## Mg2CdZnSe4 in I-42m
G0W0 from r2SCAN, before the exciton results
calculated QP gap Eg (G₀W₀, no e–h interaction): 3.30 eV

## wurtz-stannite Li2CdGeS4
G0W0 from r2SCAN, before the exciton results
calculated QP gap Eg (G₀W₀, no e–h interaction): 4.13 eV

## Bi3SbO7 in P-1
G0W0 from r2SCAN, before the exciton results
calculated QP gap Eg (G₀W₀, no e–h interaction): 3.85 eV

## strontium tellurate in P21/c, monoclinic
G0W0 from r2SCAN, before the exciton results
calculated QP gap Eg (G₀W₀, no e–h interaction): 5.40 eV

## Tl2SnO3 in Pnma, orthorhombic
G0W0 from r2SCAN, before the exciton results
calculated QP gap Eg (G₀W₀, no e–h interaction): 2.64 eV

## Zn3Ta2O8 in C2/c
G0W0 from r2SCAN, before the exciton results
calculated QP gap Eg (G₀W₀, no e–h interaction): 5.80 eV